PET-OMat-S+D3(BJ) (machine-learned potential) run on monoclinic FeCaOS (space group P2_1), (100) biaxial strain, ε = -2.4% finished: highest Γ-point phonon frequency of the simulation cell = 559.1 1/cm, E(ε) − E(0) = 8.741 meV atom⁻¹, avg. in-plane stress (+ = tension) = -3.343 GPa
DFT (r2SCAN) run on orthorhombic Zn2MgSeTe2 (space group Imm2) finished: highest Γ-point phonon frequency of the simulation cell = 282.5 1/cm
MACE-MPA-0+D3(BJ) (machine-learned potential) run on Rb2VF4 (space group I4/mmm), +0.5% biaxial strain in the (001) plane finished: highest Γ-point phonon frequency of the simulation cell = 459.4 1/cm, E(ε) − E(0) = 0.309 meV atom⁻¹, avg. in-plane stress (+ = tension) = 0.542 GPa
PET-OMAD-S (machine-learned potential) run on cubic Ga3ZnN4 (space group P-43m) finished: highest Γ-point phonon frequency of the simulation cell = 656.9 1/cm, ZnN–GaN mixing energy (F-43m endmembers as reference) = 15.14 meV atom⁻¹
DFT (r2SCAN) run on orthorhombic Sn2CaSe2S (space group Amm2) finished: highest Γ-point phonon frequency of the simulation cell = 209.4 1/cm
DFT (r2SCAN) run on triclinic GaS2 (space group P1) finished: highest Γ-point phonon frequency of the simulation cell = 488.5 1/cm
SevenNet-l3i5 (machine-learned potential) run on WO2 (space group Fm-3m) finished: highest Γ-point phonon frequency of the simulation cell = 563.6 1/cm
DFT (r2SCAN) run on orthorhombic MgAs2 (space group Pna2_1) finished: highest Γ-point phonon frequency of the simulation cell = 314.5 1/cm
DFT (LDA) run on tetragonal V2YLaO8 (space group I-4m2) finished: highest Γ-point phonon frequency of the simulation cell = 897.0 1/cm, YVO4–LaVO4 mixing energy (I41/amd endmembers as reference) = 18.69 meV atom⁻¹
hybrid DFT (HSE06) run on orthorhombic SnSrO3 (space group Cmcm) finished: highest Γ-point phonon frequency of the simulation cell = 689.4 1/cm
DFT (PBEsol) run on trigonal Zn8SO7 (space group P3m1) finished: highest Γ-point phonon frequency of the simulation cell = 523.5 1/cm, ZnO–ZnS mixing energy (P63mc endmembers as reference) = 42.11 meV atom⁻¹
hybrid DFT (HSE06) run on monoclinic Hg4Mg2Te5Se (space group Cm) finished: highest Γ-point phonon frequency of the simulation cell = 272.1 1/cm, MgHg2Te3–MgHg2Se3 mixing energy (Imm2 endmembers as reference) = -3.746 meV atom⁻¹
hybrid DFT (HSE06) run on LiAgIn2SeS3 (space group P1) finished: highest Γ-point phonon frequency of the simulation cell = 339.7 1/cm, LiAgIn2S4–LiAgIn2Se4 mixing energy (I-4 endmembers as reference) = 2.505 meV atom⁻¹
DFT (PBEsol) run on tetragonal La2O2S (space group I4/mmm) finished: highest Γ-point phonon frequency of the simulation cell = 559.9 1/cm
DFT (r2SCAN) run on monoclinic Ca6Se3S2 (space group C2/m) finished: highest Γ-point phonon frequency of the simulation cell = 253.9 1/cm, Ca6S5–Ca6Se5 mixing energy (C2/m endmembers as reference) = 6.470 meV atom⁻¹
DFT (r2SCAN) run on tetragonal Au2Cs3Cl2Br3 (space group I4/mmm) finished: highest Γ-point phonon frequency of the simulation cell = 175.7 1/cm